crystal & symmetry & case & functional & remark & result \\
\hline
monoclinic Ni$_{2}$Pd$_{2}$CoMn & P2/m, monoclinic & under uniaxial strain of +0.75% in the [010] direction & HISS & doubtful: the cell isn't fully relaxed & net magnetic moment 1.5 μB per atom \\
RuAg7 & I4/mmm & - & PBEsol+DMFT & - & largest lasting moment of a d shell in the paramagnet 0.837 μB; largest instantaneous moment of a d shell 1.665 μB; mass enhancement of the quasiparticles 1.583 \\
orthorhombic C$_{2}$N$_{2}$Te$_{3}$ & Pnma, orthorhombic & at 0.5 gigapascals & DD-RSH-CAM & - & calculated band gap 2.8 eV \\
rhombohedral InPd$_{4}$Mn$_{2}$P & R$\bar{3}$m, rhombohedral & - & DFT-PBEsol & - & bulk modulus 153 GPa \\
monoclinic SrN$_{6}$ & P2$_{1}$/m, monoclinic & under uniaxial strain of +1.5% in the [100] direction & PET-OMAD-S (machine-learned potential) & - & volume 14 Å³ per atom \\
NaSnCl3 & P1 & on the lattice of AgSnCl3 & DFT-PBEsol & - & calculated smallest direct gap 3.186 eV \\
tetragonal NbSiSe & P4/nmm, tetragonal & -0.8% equibiaxial strain in (001) & SOGGA & - & calculated band gap 0.0 eV \\
tetragonal BiZnHf & I4/mmm, tetragonal & applied [110]–[001] shear of +4.5% & DFT-r2SCAN & - & mean distance to the nearest neighbour 2.905 Å; shortest distance from Hf to its first shell of neighbours 2.891 Å; longest distance from Hf to its first shell of neighbours 3.148 Å \\
tetragonal Al$_{4}$InP$_{4}$As & I$\bar{4}$, tetragonal & fixed GaAl$_{4}$P$_{4}$As cell & DFT-r2SCAN & - & bulk modulus 100 GPa \\
tetragonal GaAlSr$_{6}$O$_{2}$ & I4/mmm, tetragonal & - & PET-OMat-S (machine-learned potential) & - & volume 28 Å³ per atom \\
orthorhombic Ni$_{3}$Pt$_{2}$CoMn$_{2}$ & Amm2, orthorhombic & - & PET-OMat-S (machine-learned potential) & without LO-TO splitting & highest zone-center phonon frequency 257 cm⁻¹ \\
rhombohedral Mg$_{2}$BO$_{3}$F & R$\bar{3}$c, rhombohedral & - & DFT-PBEsol & - & shear modulus (Hill average) 18.66 GPa; Young's modulus (Hill average) 51.77 GPa; elastic constant C11 154.0 GPa; elastic constant C12 65.57 GPa; elastic constant C13 51.89 GPa \\